crystal; space group; system; functional; remark; result
N1 Sn1 Ti2; P6₃/mmc; +1% biaxial strain in the (0001) plane; PET-MAD-S 1.6 (machine-learned potential); -; volume 14.6 Å³ per atom
Bi1 H1 K1 Tl1; P3m1; -; vdW-DF2; -; energy of formation -0.09 eV per atom
Co4 Ga2 Mg1 Ta1; P4/mmm; +2.25% uniaxial strain along [110], other dimensions held; r²SCAN; -; net moment 0.21 μB per atom
MoRu; Pm-3m; -; HSE; doubtful: the cell is unstable against strain in DFT; "elastic constant C11 223.7 GPa; elastic constant C12 309.9 GPa; elastic constant C44 123.0 GPa"
Ge1 Hf1; Pnma; on the lattice of HfSi; PET-OMat-S (machine-learned potential); -; bulk modulus 167 GPa
As2 Ba1 Mn1 O2 Sr1 Zn2; I4mm; +0.5% biaxial strain in the (001) plane; PBEsol+DMFT; -; calculated band gap 0.69 eV
Ca3SnGe5P6; Cm; -; HSE; -; density of states within about 0.4 eV of the Fermi level 0.072 states/eV per atom
Ag3 Cu2 Pd2; Cm; +3% biaxial strain in the (010) plane, other dimensions held; r²SCAN; -; "mean distance to the nearest neighbour 2.753 Å; shortest distance from Cu to its first shell of neighbours 2.700 Å; longest distance from Cu to its first shell of neighbours 3.073 Å"
RuCo2NiRh2Al6; Pmm2; -; BLYP; -; density of states within about 0.4 eV of the Fermi level 0.355 states/eV per atom
Au6 In2 Sb1; C2/m; -; r²SCAN; doubtful: it relaxed to a cell whose proportions differ from the given one's by over 8%; density of states within about 0.2 eV of the Fermi level 0.297 states/eV per atom
C14H8AgP6O2; P-1; at 3 GPa; rev-vdW-DF2; -; density of states within about 0.4 eV of the Fermi level 0.099 states/eV per atom
GaVO4; Pnc2; on the lattice of GaNbO4; mBEEF; -; hole mass (harmonic mean over directions) 2.177 m_e